Simulation summary

Task: estimate the r2SCAN meta-GGA result for SrPtGa (space group P6_3/mmc).
Answer: quadrupole coupling size (Ga) 53.4 MHz and highest NQR line (Ga) 26.7 MHz

Q: What does r2SCAN+rVV10 give for RbRuCl6 (space group R-3m)?
A: The quadrupole coupling size (Ru) is 13.8 MHz, the highest NQR line (Ru) is 4.13 MHz, the field gradient Vzz (Cl) is 18.9 ×10²¹ V/m², the field gradient's asymmetry (Cl) is 0.04, the quadrupole coupling size (Cl) is 37.3 MHz and the highest NQR line (Cl) is 18.7 MHz.

Q: What does r2SCAN meta-GGA give for KLiTiO3 (space group Cmcm)?
A: The quadrupole coupling size (Li) is 0.039 MHz, the highest NQR line (Li) is 0.021 MHz, the field gradient Vzz (Ti) is 1.91 ×10²¹ V/m², the field gradient's asymmetry (Ti) is 0.43, the quadrupole coupling size (Ti) is 11.4 MHz and the highest NQR line (Ti) is 2.40 MHz.

Task: estimate the r2SCAN meta-GGA result for YRh2Al3 (space group P6/mmm).
Answer: quadrupole coupling size (Al) 11.4 MHz and highest NQR line (Al) 3.04 MHz

Q: What does r2SCAN meta-GGA give for Sr2Pt3CuSi4 (space group P-4m2)?
A: The quadrupole coupling size (Cu) is 5.56 MHz and the highest NQR line (Cu) is 2.78 MHz.

Q: What does r2SCAN+rVV10 give for Na4CaGe2Se6 (space group C2)?
A: The quadrupole coupling size (Ge) is 25.4 MHz and the highest NQR line (Ge) is 4.23 MHz.

Task: estimate the r2SCAN meta-GGA result for PdAu4Zn (space group C2/m).
Answer: quadrupole coupling size (Zn) 3.89 MHz and highest NQR line (Zn) 1.09 MHz

Q: What does r2SCAN+rVV10 give for Cs2LiLuAs2 (space group Ibam)?
A: The quadrupole coupling size (Li) is 0.094 MHz, the highest NQR line (Li) is 0.048 MHz, the field gradient Vzz (Lu) is 15.4 ×10²¹ V/m², the field gradient's asymmetry (Lu) is 0.78, the quadrupole coupling size (Lu) is 1297 MHz and the highest NQR line (Lu) is 260 MHz.